1. Na$_{3}$ScBr$_{6}$ in No. 163: PET-MAD corrected by r2SCAN+rVV10, by classical dynamics log10 of Na's tracer diffusion coefficient (or its upper limit) at 600 K with 2% of its sites empty, in dynamics under a potential corrected by DFT -6.68 cm²/s, log ionic conductivity of Na (or its upper limit) at 600 K with 2% of its sites empty -2.16 log₁₀ of S/cm